Computed values

Task: estimate the DD-PBE0 on HSE06 geometries result for a Rh$_\text{Ti}$ center in tetragonal SrTiO$_3$ (charge +1, spin 1, about C1 symmetry, nucleus: Ti with 6 O at 1.85 to 2.14 Å, 3.99 Å from the atom with the most spin, mean of 2 alike) (remark: hardly checked against measurements for such a metal; some of the distortion may be the host's own).
Answer: isotropic part of the ⁴⁷Ti hyperfine tensor 0.51 MHz and A$_{dip}$(⁴⁷Ti) (A∥ = A$_{iso}$ + 2A_dip) -0.03 MHz

Q: What does HSE06 hybrid DFT give for a substitutional vanadium impurity at the Ti site in anatase TiO$_2$ (space group I4$_1$/amd, #141) (charge -1, spin 1, about C2v symmetry, nucleus: Ti with 6 O at 1.88 to 1.99 Å, 3.75 Å from the atom with the most spin, mean of 2 alike) (remark: hardly checked against measurements for such a metal)?
A: The isotropic part of the ⁴⁷Ti hyperfine tensor is 0.73 MHz and the A$_{dip}$(⁴⁷Ti) (A∥ = A$_{iso}$ + 2A_dip) is 0.14 MHz.

Q: What does DD-PBE0 on HSE06 geometries give for the Be$_\text{Al}$-Ti$_\text{Al}$ complex in wurtzite AlN (space group P6$_3$mc, #186) (charge -1, spin 1/2, about Cs symmetry, nucleus: Ti with 5 N at 1.91 to 2.74 Å, part of the defect and with the most spin) (remark: transition-metal guests' couplings missed their lab check; much of the isotropic part may be the PAW potential's error; the orbital term is left out, and may be large)?
A: The isotropic part of the ⁴⁷Ti hyperfine tensor is 39.5 MHz.